| Compound | Space group | Case | Method | Result |
|---|---|---|---|---|
| RbAgSb2S4 | #5 | - | hybrid DFT (HSE06) | calculated direct band gap 1.990 eV |
| Pd4S | #114 | -1% strain applied along the [110] axis | DFT-PBEsol | volume 14.4 Å³/atom |
| Sc4In3N7 | #160 | - | PET-OMat-S+D3(BJ) (machine-learned potential) | B0 189 GPa |
| Mg5CdHfO8 | #71 | - | hybrid DFT (HSE06) | calculated band gap 4.90 eV |
| MoRuNiAl | F-43m | - | rMS-RPBEl | volume 13.6 Å³/atom |
| HfZr2Ti6CN2 | #8 | - | AM05 | DOS within ~0.4 eV of EF 0.695 states/eV per atom; enthalpy of mixing ΔH_mix from the C2/m end members Zr3Ti6CN2 and Hf3Ti6CN2 -0.194 meV/atom |
| Pb4S2SeTe | #99 | +3% strain applied along the [100] axis | rev-vdW-DF2 | total energy per atom referenced to zero strain 4.413 meV/atom; tension-positive uniaxial stress 1.550 GPa |
| CuAgSn8 | #21 | - | DFT-PBEsol | ρ_calc 7.709 g/cm^3; average nearest-neighbor distance ⟨dNN⟩ 2.769 Å; a-axis lattice constant 6.448 Å; cell length b 11.59 Å; cell parameter along the c axis 6.463 Å; mean distance d_avg of the 8 nearest atoms from the Cu site 2.760 Å |